With r²SCAN+rVV10, we obtain for tricarbonyl(trimethylenemethane)ruthenium adsorbed on a full inhibitor layer of butylphosphonic acid (bound by BuPO3H2 + OH* → PC4H10O3* + H2O; 0.7 per nm²) on methylated a-SiO₂ representing SiOCH, with surface densities of 2.8 nm⁻² for Si-CH₃ and 1.4 nm⁻² for OH (1.45 nm² cell) (remark: not checked against measurements; one patch of a glass that a learned potential made; the slab may have a lower form) an adsorption energy of the intact molecule, negative when bound of -0.60 eV.

Calculations on pentakis(dimethylamido)tantalum adsorbed on a full inhibitor layer of butanethiol (bound by BuSH → C4H9S* + ½ H2; 5.7 per nm²) on bare Ru(0001) (1.57 nm² cell) with optB88-vdW//r²SCAN+rVV10 (remark: not checked against measurements) yield an adsorption energy of the intact molecule, negative when bound of -0.89 eV.

With r²SCAN+rVV10, we obtain for tris(dimethylamino)silane adsorbed on a full inhibitor layer of aniline (bound by aniline → C6H6N* + ½ H2; 2.0 per nm²), less one molecule per cell, on bare W(110) surface (1.48 nm² cell) (remark: not checked against measurements) an adsorption energy of the intact molecule, negative when bound of -1.74 eV.

Calculations on bis(ethylcyclopentadienyl)ruthenium adsorbed on amorphous Si₃N₄ film surface with NH₂ and NH site densities of 4.3 and 4.3 nm⁻², respectively (1.16 nm² cell) with optB88-vdW//r²SCAN+rVV10 (remark: not checked against measurements; crowded by its periodic images; one patch of a glass that a learned potential made; the slab has a lower form) yield an adsorption energy of the intact molecule, negative when bound of -1.08 eV.